| compound | space group | functional | result |
|---|---|---|---|
| ordered W₀.₂₅Mo₀.₇₅ | P2/m | PBEsol + spin-orbit coupling | critical temperature for superconductivity with Coulomb parameter μ* = 0.10 0.70 K; critical temperature for superconductivity with Coulomb parameter μ* = 0.16 0.00 K |
| Ga₄Ca₃O₉ | Cmm2 | r²SCAN | upper bound on the polarization switching barrier 206 meV atom⁻¹; upper bound to the double-well depth of the polar distortion 68.8 meV atom⁻¹; upper bound on the ideal switching field 598 MV/cm; E_nonpolar − E_polar 68.8 meV atom⁻¹ |